Task: estimate the r²SCAN result for Si on Ga's site next to a vacancy of As in zinc-blende GaAs [F-43m] (charge 0, Cs symmetry, local vibrational mode: the 2nd highest of 3).
Answer: isotopic shift Δν in the harmonic approximation (³⁰Si relative to ²⁸Si at the Si atom of the defect) -6.9 cm-1

Q: What does r²SCAN give for interstitial F next to interstitial O in zinc-blende SiGe [F-43m] (an ordered alloy, charge +1, Cs symmetry, local vibrational mode: the 5th highest of 5, in a phonon gap) (remark: its lab check passed, but had no case like this)?
A: The isotopic shift in harmonic frequency when the defect's ¹⁶O is replaced by ¹⁸O is -4.2 cm-1 and the harmonic frequency shift on substituting ³⁰Si for ²⁸Si at a neighboring site 1.61 Å from the defect O atom is -2.1 cm-1.

Q: What does r²SCAN give for Al on Ga's site next to interstitial O in InGaZnO4 [P2/m] (Ga and Zn ordered in rows, charge -2, C1 symmetry, local vibrational mode: the 2nd highest of 3 found about its light atoms) (remark: its lab check passed, but had no case like this; the structure may be metastable in r2SCAN; may lie within the host's longitudinal optical band)?
A: The ¹⁶O → ¹⁸O isotope shift of the harmonic frequency for an O atom 1.80 Å from the defect Al atom is -6.2 cm-1.

Task: estimate the r²SCAN result for C_i-Mg_Si in 4H-carborundum (4H polytype, charge +1, Cs symmetry, local vibrational mode: the 5th highest of 8, mostly of atoms other than the defect's C and Mg, in a phonon gap) (remark: its lab check passed, but had no case like this).
Answer: harmonic vibrational frequency shift on substituting ¹³C for the defect's ¹²C -0.6 cm-1

Q: What does r²SCAN give for Li on Ga's site in wurtzite GaN [P63mc] (charge -2, C3v symmetry, local vibrational mode: the 7th highest of 7, in a phonon gap) (remark: its lab check passed, but had no case like this)?
A: The harmonic frequency shift on replacing the defect's ⁷Li with ⁶Li is 9.6 cm-1 and the ν_harm(¹⁵N) − ν_harm(¹⁴N) for substitution of one N at a distance of 2.03 Å from the defect Li is -3.1 cm-1.

Q: What does r²SCAN give for Al on Sc's site next to a vacancy of Sc in cubic Sc2O3 [Ia-3] (charge 0, C1 symmetry, local vibrational mode: the 2nd highest of 2 found about its light atoms, mostly of atoms other than the defect's Al and O) (remark: its lab check passed, but had no case like this; may lie within the host's longitudinal optical band)?
A: The ¹⁶O → ¹⁸O isotope shift of the harmonic frequency for an O atom 1.81 Å from the defect Al atom is -10.1 cm-1.

Task: estimate the r²SCAN result for Sn_Zn-Si_Zn in ZnO (zinc(II) oxide) (charge +2, Cs symmetry, local vibrational mode: the highest of 6, mainly a stretch of O-Si) (remark: its lab check passed, but had no case like this).
Answer: isotopic shift Δν in the harmonic approximation (³⁰Si relative to ²⁸Si at the Si atom of the defect) -10.9 cm-1 and ¹⁶O → ¹⁸O isotope shift of the harmonic frequency for an O atom 1.62 Å from the defect Si atom -29.6 cm-1

Q: What does r²SCAN give for H_i-N_O in rutile germanium oxide [P42/mnm, No. 136] (charge +1, Cs symmetry, local vibrational mode: the 3rd highest of 3, a bend or wag of H across its bond to O)?
A: The ¹⁶O → ¹⁸O isotope shift of the harmonic frequency for an O atom 0.99 Å from the defect H atom is -4.0 cm-1.

Task: estimate the r²SCAN result for C on O's site next to Si on Hf's site in HfZrO4 [Pc] (polar orthorhombic phase, Hf and Zr in alternate (001) planes, charge +2, at a 4-fold site of O, C1 symmetry, local vibrational mode: the 2nd highest of 3, mainly a stretch of O-Si) (remark: its lab check passed, but had no case like this; may lie within the host's longitudinal optical band).
Answer: harmonic vibrational frequency shift on substituting ¹³C for the defect's ¹²C -0.9 cm-1, isotopic shift Δν in the harmonic approximation (³⁰Si relative to ²⁸Si at the Si atom of the defect) -5.6 cm-1 and ¹⁶O → ¹⁸O isotope shift of the harmonic frequency for an O atom 1.69 Å from the defect Si atom -19.5 cm-1

Q: What does r²SCAN give for the point defect B_Mg in MgO (magnesia) (charge +1, C3v symmetry, local vibrational mode: the 2nd highest of 3, mostly of atoms other than the defect's B) (remark: its lab check passed, but had no case like this)?
A: The harmonic vibrational frequency shift on substituting ¹⁰B for the defect's ¹¹B is 2.2 cm-1.

Task: estimate the r²SCAN result for Si_Zr-Al_Zr in monoclinic zirconium oxide (charge -1, C1 symmetry, local vibrational mode: the 3rd highest of 3) (remark: its lab check passed, but had no case like this; may lie within the host's longitudinal optical band).
Answer: isotopic shift Δν in the harmonic approximation (³⁰Si relative to ²⁸Si at the Si atom of the defect) -5.6 cm-1

Task: estimate the r²SCAN result for H_i-B_In in InP (indium(III) phosphide) (charge +1, C3v symmetry, local vibrational mode: the 4th highest of 10).
Answer: harmonic vibrational frequency shift on substituting ¹⁰B for the defect's ¹¹B 15.7 cm-1

Task: estimate the r²SCAN result for C on Ge's site next to interstitial F in diamond-cubic Ge [Fd-3m] (at the measured lattice, charge +1, Cs symmetry, local vibrational mode: the highest of 4).
Answer: harmonic vibrational frequency shift on substituting ¹³C for the defect's ¹²C -20.1 cm-1

Task: estimate the r²SCAN result for Si_La-N_O in hexagonal lanthanum(III) oxide [P-3m1, No. 164] (charge 0, at a 4-fold site of O, C1 but nearly Cs symmetry, local vibrational mode: the 3rd highest of 5) (remark: its lab check passed, but had no case like this).
Answer: isotopic shift Δν in the harmonic approximation (³⁰Si relative to ²⁸Si at the Si atom of the defect) -2.6 cm-1 and isotopic shift in harmonic frequency on replacing the defect's ¹⁴N with ¹⁵N -2.3 cm-1

Q: What does r²SCAN give for H_i-La_Hf in ferroelectric orthorhombic hafnium dioxide (charge -2, C1 symmetry, local vibrational mode: the 2nd highest of 3)?
A: The Δω_harm (H→D at the defect) is -315.8 cm-1, the harmonic H/D frequency ratio with the defect's H replaced by D is 1.363 and the ¹⁶O → ¹⁸O isotope shift of the harmonic frequency for an O atom 2.27 Å from the defect H atom is -1.9 cm-1.